Q: What does r2SCAN meta-GGA give for BaSrNb₂O₆ in #225 (remark: doubtful: it includes the strain energy of another functional's geometry)?
A: The energy of mixing from SrNbO3 and BaNbO3 in the Pm-3m structure is 4.476 meV/atom.